{"formula": "orthorhombic RbNb3O6(TeO3)2", "sg": "Pbcm", "xc": "r²SCAN", "electron density of states mass [m_e]": 3.5, "effective density of conduction states at 300 K [per cm³]": 1.6e+20, "distance to the next conduction band [eV]": 0.00, "hole mass [m_e]": 5.0, "hole density of states mass [m_e]": 7.0, "effective density of valence states at 300 K [per cm³]": 4.7e+20}